Calculated properties

PtTi2 (space group Fm-3m) / WC / average DOS within approximately ±0.2 eV of the Fermi level: 1.016 states/eV per atom
MoSi2-type AlCr2, +1% uniaxial strain along [110] / PBEsol / average DOS within approximately ±0.2 eV of the Fermi level: 0.848 states/eV per atom / average vF: 2.715 10⁵ m/s / strain energy per atom: 1.184 meV per atom / applied uniaxial stress (σ > 0 for tension): 3.125 GPa
Pd2PtFe (space group F-43m) / PBEsol / average DOS within approximately ±0.2 eV of the Fermi level: 0.785 states/eV per atom / average vF: 3.017 10⁵ m/s / electron spin polarization in an energy window around EF: -17.24 % / highest spin moment of any atom: 3.171 μB
Ru2La2I (space group P6_3/mmc) / PBE / average DOS within approximately ±0.2 eV of the Fermi level: 1.031 states/eV per atom